Calculations on hexagonal cadmium telluride with r2SCAN (remark: doubtful: it includes the strain energy of another functional's geometry) yield an E − E$_{ZB}$ of 3.09 meV per atom. With PBE, we obtain for wurtzite gallium arsenide (P6$_{3}$mc) (remark: doubtful: it includes the strain energy of another functional's geometry) an E − E$_{ZB}$ of 12.96 meV per atom. Calculations on rock-salt aluminum nitride with PBEsol yield an E − E$_{ZB}$ of 81.13 meV per atom. Calculations on beta-Sn-type indium antimonide with SCAN (remark: doubtful: it includes the strain energy of another functional's geometry) yield an E − E$_{ZB}$ of 131.0 meV per atom.